a free-standing (001) film of 4 cation layers cut from polar orthorhombic (Pca21) HfO2 (polar axis c, with 1 × (OH⁻ added on the positive face and H⁺ added on the negative face) per 26 Å² cell) was studied in r2SCAN on r2SCAN+rVV10 geometries (remark: not checked against measurements; rough, as the bare film leaves this phase), where its energy change from the bare film (per pair of charges put on the faces, taking up H2O, negative if favorable) equals -0.925 eV.

Within PBEsol on r2SCAN+rVV10 geometries, a free-standing ZrO2 slab (parent phase: tetragonal P42/nmc, orientation: (100), cation layers: 8) (indexed on a 3.6 × 3.6 × 5.2 Å cell, with 1 × (O replaced by 2 F) on each face per 37 Å² cell) (remark: not checked against measurements; it may have no barrier to the lower form; rough, as the bare film leaves this phase; only metastable) is found to have an energy change from the bare film (per O replaced by 2 F, taking up HF and giving off H2O, negative if favorable) of -2.080 eV.

a free-standing (011) film of 8 cation layers cut from polar orthorhombic (Pca21) Hf0.5Zr0.5O2 (polar axis c, Hf and Zr in alternate planes, with 1 × (Cl⁻ added on the positive face and H⁺ added on the negative face) per 37 Å² cell) was studied in HSE06 on r2SCAN+rVV10 geometries (remark: not checked against measurements; rough, as the bare film leaves this phase), where its energy change from the bare film (per pair of charges put on the faces, taking up HCl, negative if favorable) equals -1.158 eV.